## hcp Ru, +0.75% uniaxial deformation along [11-20]
r²SCAN results
average lateral strain: -0.172 %

## NiSi2 in Fm-3m
r²SCAN results
elastic stiffness c44: 88.42 GPa
polycrystalline Poisson's ratio ν (Hill average): 0.339
longitudinal sound speed in the polycrystalline material: 7.034 km s⁻¹
polycrystalline transverse sound velocity: 3.473 km s⁻¹
Debye temperature derived from elastic moduli: 493.6 K